{"compound": "F impurity at the Σ5 (210)[001] symmetric tilt grain boundary in face-centered cubic Ir", "system": "Ir substitutional site, 1.0 Å off the boundary plane, 1 solute/0.83 nm²", "method": "DFT-r2SCAN", "remark": "this method missed its lab check; the solute relaxes over 1 Å off that site", "energy change on moving the solute from a substitutional site in bulk Ir to the segregation site [eV]": -1.35}